DFT results

According to r2SCAN, orthorhombic NaHoGeO4 (Pnma, No. 62) has a vibrational Helmholtz free energy at 50 K of 64 meV/atom, a vibrational Helmholtz free energy at 100 K of 62 meV/atom, a vibrational Helmholtz free energy at 200 K of 52 meV/atom, a vibrational Helmholtz free energy at 298 K of 34 meV/atom, a vibrational Helmholtz free energy at 600 K of -58 meV/atom and a vibrational Helmholtz free energy at 1000 K of -235 meV/atom.

According to r²SCAN+U, monoclinic FeSnF4 (C2/c, No. 15) has a spontaneous polarization Ps of 0.0 μC/cm2.

According to r2SCAN, monoclinic Zn2Si2SbAs3 (C2, No. 5) has a C44 of 55.3 GPa, a C55 of 39.6 GPa, a C66 of 57.5 GPa, a C15 of -14.8 GPa, a C25 of 2.1 GPa and a C35 of 12.4 GPa.

At the r2SCAN level, rhombohedral Zr3Al4C6 (R-3m, No. 166) shows a zirconium phonon band centre of 208 cm^-1, an aluminum phonon band centre of 363 cm^-1 and a carbon phonon band centre of 575 cm^-1.

According to r²SCAN and HSE06, tetragonal Na4IrO4 (I4/m, No. 87) has an ε∞ of 3.52, an ionic dielectric constant ε_ion of 4.36, an index of refraction (n) of 1.87, a birefringence of 0.328, an electronic zero-frequency reflectivity R(0) of 0.093 and an electronic polarizability of 12.9 Å³ per formula unit.

According to r2SCAN, Ga3O3(AsO4) (R3m) (remark: signs depend on the cell's orientation) has a piezoelectric stress coefficient e15 of 0.27 C/m2, a piezoelectric stress coefficient e22 of 0.44 C/m2, a piezoelectric stress coefficient e31 of 0.36 C/m2 and a piezoelectric stress coefficient e33 of 0.70 C/m2.

At the r²SCAN+rVV10 level, chalcopyrite CdSnSb2 (remark: without LO-TO splitting) shows a maximum zone-center phonon frequency (no LO-TO splitting) of 183 cm^-1.

According to HSE06 with spin–orbit coupling, conduction electrons in orthorhombic Ba2SrCaSb2O (Immm, No. 71) has a highest power factor normalised by the relaxation time at 300 K of 2.6 ×10¹⁰ W/(m K² s), a highest power factor normalised by the relaxation time at 600 K of 6.9 ×10¹⁰ W/(m K² s) and a highest power factor normalised by the relaxation time at 900 K of 12 ×10¹⁰ W/(m K² s).

According to r²SCAN with spin–orbit coupling, free holes in orthorhombic BaCaPb (Pnma, No. 62) (remark: The undoped crystal's own electrons and holes change the coefficient by 10 μV/K or more up to 10¹⁹ per cm³ at 600 K and up to 10²⁰ at 900 K, and the second set's often at heavier doping and lower temperature too. Those values, of which some even have their sign reversed, hang on the gap, and on giving electrons and holes the same relaxation time. r2SCAN usually makes a gap too narrow. HSE06 gives these bands a gap of 0.38 eV) has a highest power factor normalised by the relaxation time at 300 K of 9.1 ×10¹⁰ W/(m K² s), a highest power factor normalised by the relaxation time at 600 K of 16 ×10¹⁰ W/(m K² s) and a highest power factor normalised by the relaxation time at 900 K of 18 ×10¹⁰ W/(m K² s).

At the HSE06 with spin–orbit coupling level, tetragonal molybdenum digermanide shows an intrinsic carrier concentration ni at T = 300 K of 4.7e+20 cm^-3, an intrinsic carrier concentration ni at T = 600 K of 5e+20 cm^-3 and an intrinsic carrier concentration ni at T = 900 K of 5.5e+20 cm^-3.

At the r²SCAN+rVV10 and r²SCAN level, orthorhombic Ca3SbAs (Pmmn, No. 59) shows a centre of the most intense infrared absorption band of 182 cm^-1, an infrared intensity IIR of the strongest IR-active phonon of 423 km/mol, a total infrared absorption intensity of 1662 km/mol and a highest polar LO phonon frequency of 262 cm^-1.

According to r2SCAN, NaMg3Al6Si6O18(BO3)3(OH)4 (R3m) (remark: signs depend on the cell's orientation) has a linear electrooptic coefficient r33 (ionic term) of -0.71 pm/V, a linear electrooptic coefficient r22 (ionic term) of -0.07 pm/V, a linear electrooptic coefficient r13 (ionic term) of -0.28 pm/V and a linear electrooptic coefficient r51 (ionic term) of 0.05 pm/V.